DFT (PBEsol) gives GaAlNP (Pmm2) (-1% biaxial strain in the (001) plane) a length of lattice vector a of 3.453 Å, a cell length b of 3.495 Å, a lattice constant c of 4.951 Å, a D<sub>calc</sub> of 3.938 g/cm^3, an average nearest-neighbor distance of 2.056 Å and a shortest Ga–neighbor distance in the first coordination shell of 2.052 Å.